Formula  System  Functional  Remark  Result
InGaZnO4 (amorphous)  Zn atom (bonded to 4 O; 2.88 Å from the defect) at an O vacancy (charge +2; the missing O was bonded to 1 In, 2 Ga and 1 Zn; nearest metals Ga at 2.3 Å, In at 2.4 Å, Ga at 2.5 Å, Ga at 2.8 Å and Zn at 2.9 Å)  HSE06 on r²SCAN geometries  such values missed their lab check; a learned potential made the glass  ⁶⁷Zn C_Q 34.1 MHz
non-crystalline In-Zn oxide of metal composition In:Zn = 1:3  Zn atom (bonded to 4 O at 1.98 to 2.11 Å), undefected host, quenched structure no. 1  r²SCAN with semicore states  such values missed their lab check; a learned potential made the glass  ⁶⁷Zn C_Q -22.3 MHz
amorphous InGaZnO_x (In/Ga/Zn molar ratio 4/2/3)  Zn atom (bonded to 5 O; 3.16 Å from the defect) at an O vacancy (charge +2; the missing O was bonded to 2 In, 1 Ga and 1 Zn; nearest metals Ga at 2.0 Å, In at 2.1 Å, In at 2.5 Å, Zn at 2.6 Å and Zn at 3.2 Å)  r²SCAN  such values missed their lab check; a learned potential made the glass  ⁶⁷Zn C_Q -14.3 MHz; asymmetry ηQ of the quadrupole coupling tensor 0.31
amorphous InGaZnO_x (In/Ga/Zn molar ratio 2/1/3)  Zn atom (bonded to 5 O at 1.92 to 2.50 Å), undefected host, quenched structure no. 1  r²SCAN with semicore states  such values missed their lab check; a learned potential made the glass  ⁶⁷Zn C_Q -22.4 MHz
amorphous InGaZnO_x (In/Ga/Zn molar ratio 1/1/4)  Zn atom (bonded to 4 O; 2.61 Å from the defect) at interstitial H (charge -1; as H on metal; nearest metals Ga at 1.6 Å, Zn at 2.6 Å, Zn at 2.9 Å, Zn at 3.0 Å and Zn at 3.0 Å)  r²SCAN  such values missed their lab check; a learned potential made the glass; usually not the lowest form at this charge  ⁶⁷Zn C_Q -23.4 MHz; asymmetry ηQ of the quadrupole coupling tensor 0.33
amorphous In-Ga-Zn oxide (In:Ga:Zn = 1:3:2)  Zn atom (bonded to 4 O; 3.88 Å from the defect) at an O vacancy holding two H (charge +2; as one H on metal and a hydroxyl; the missing O was bonded to 1 Ga and 3 Zn; nearest metals Ga at 1.7 Å, Zn at 2.1 Å, Zn at 2.2 Å, Zn at 2.7 Å and Ga at 3.0 Å)  r²SCAN  such values missed their lab check; a learned potential made the glass; includes a lasting rearrangement of the glass  ⁶⁷Zn C_Q -27.0 MHz; asymmetry ηQ of the quadrupole coupling tensor 0.58
amorphous In-Ga-Zn oxide (In:Ga:Zn = 2:1:1)  Zn atom (neighbours O at 1.90, 1.91 and 2.02 Å; H at 1.70 Å; nearest metal In at 2.97 Å; 1.7 Å from the defect) at an O vacancy holding one H (charge +1; as H on metal; the missing O was bonded to 3 In and 1 Zn; nearest metals Zn at 1.9 Å, In at 2.2 Å, In at 2.4 Å, In at 2.6 Å and In at 3.5 Å)  LAK on r²SCAN geometries  such values missed their lab check; a learned potential made the glass  ⁶⁷Zn C_Q 19.5 MHz; asymmetry ηQ of the quadrupole coupling tensor 0.24
amorphous In-Ga-Zn oxide (In:Ga:Zn = 1:3:6)  Zn atom (bonded to 3 O and 1 H; to 4 O without the defect; 1.84 Å from the defect) at an O vacancy holding two H (charge 0; as two H on metals; the missing O was bonded to 1 Ga and 3 Zn; nearest metals Ga at 1.9 Å, Zn at 2.0 Å, Zn at 2.0 Å, Zn at 2.3 Å and Ga at 3.4 Å)  r²SCAN  such values missed their lab check; a learned potential made the glass; the sign means little, as η is near 1  ⁶⁷Zn C_Q -23.8 MHz; asymmetry ηQ of the quadrupole coupling tensor 0.91
amorphous In-Ga-Zn oxide (In:Ga:Zn = 3:1:2)  Zn atom (bonded to 4 O; 3.44 Å from the defect) at an O vacancy holding two H (charge 0; as two H on metals; the missing O was bonded to 1 In, 1 Ga and 2 Zn; nearest metals Zn at 1.9 Å, Ga at 1.9 Å, Zn at 2.2 Å, In at 2.8 Å and Ga at 3.4 Å)  r²SCAN  such values missed their lab check; a learned potential made the glass  ⁶⁷Zn C_Q 18.1 MHz; asymmetry ηQ of the quadrupole coupling tensor 0.64
amorphous In-Zn oxide (In:Zn = 1:1)  Zn atom (bonded to 4 O; 2.29 Å from the defect) at interstitial H (charge -1; as H on metal; nearest metals In at 1.8 Å, Zn at 2.3 Å, Zn at 2.7 Å, Zn at 2.9 Å and Zn at 3.0 Å)  HSE06 on r²SCAN geometries  such values missed their lab check; a learned potential made the glass; usually not the lowest form at this charge; includes a lasting rearrangement of the glass  ⁶⁷Zn C_Q 30.7 MHz
non-crystalline In-Zn oxide of metal composition In:Zn = 1:2  Zn atom (bonded to 4 O; 2.64 Å from the defect) at interstitial H (charge -1; as a hydroxyl; nearest metals Zn at 2.5 Å, Zn at 2.5 Å, In at 2.5 Å, Zn at 2.6 Å and Zn at 2.8 Å)  HSE06 on r²SCAN geometries  such values missed their lab check; a learned potential made the glass; metals trap two of the electrons, and in HSE06 such forms are almost never as stable as charge +1  ⁶⁷Zn C_Q 26.0 MHz
amorphous InGaZnO_x (In/Ga/Zn molar ratio 5/1/6)  Zn atom (bonded to 4 O; 2.11 Å from the defect) at an O vacancy (charge 0; the missing O was bonded to 2 In and 2 Zn; nearest metals In at 1.6 Å, Zn at 1.8 Å, Zn at 2.1 Å, In at 2.3 Å and Ga at 3.7 Å)  HSE06 on r²SCAN geometries  such values missed their lab check; a learned potential made the glass  ⁶⁷Zn C_Q -7.1 MHz
amorphous In-Zn oxide (In:Zn = 1:5)  Zn atom (bonded to 4 O; 3.07 Å from the defect) at an O vacancy (charge +2; the missing O was bonded to 4 Zn; nearest metals Zn at 1.9 Å, Zn at 2.3 Å, Zn at 2.3 Å, Zn at 2.6 Å and Zn at 3.1 Å)  LAK on r²SCAN geometries  such values missed their lab check; a learned potential made the glass  ⁶⁷Zn C_Q 21.2 MHz
amorphous InGaZnO_x (In/Ga/Zn molar ratio 1/2/1)  Zn atom (bonded to 5 O at 1.92 to 2.37 Å), undefected host, quenched structure no. 3  LAK on r²SCAN geometries  such values missed their lab check; a learned potential made the glass  ⁶⁷Zn C_Q -18.8 MHz
amorphous InGaZnO_x (In/Ga/Zn molar ratio 3/1/1)  Zn atom (bonded to 4 O; 2.50 Å from the defect) at interstitial H (charge -1; as a hydroxyl; nearest metals Zn at 2.5 Å, Ga at 2.5 Å, Zn at 2.5 Å, In at 2.6 Å and In at 2.8 Å)  HSE06 on r²SCAN geometries  such values missed their lab check; a learned potential made the glass; it may ionize in a larger cell; metals trap two of the electrons, and in HSE06 such forms are almost never as stable as charge +1; includes a lasting rearrangement of the glass  ⁶⁷Zn C_Q -28.1 MHz
amorphous In-Ga-Zn oxide (In:Ga:Zn = 1:1:2)  Zn atom (bonded to 4 O; 3.12 Å from the defect) at an O vacancy (charge 0; the missing O was bonded to 2 In and 1 Ga; nearest metals In at 2.0 Å, In at 2.4 Å, Ga at 2.6 Å, Zn at 3.1 Å and In at 3.8 Å)  LAK on r²SCAN geometries  such values missed their lab check; a learned potential made the glass  ⁶⁷Zn C_Q -22.0 MHz
amorphous InGaZnO_x (In/Ga/Zn molar ratio 5/1/3)  Zn atom (bonded to 4 O at 1.94 to 2.00 Å), undefected host, quenched structure no. 3  LAK on r²SCAN geometries  such values missed their lab check; a learned potential made the glass  ⁶⁷Zn C_Q 12.4 MHz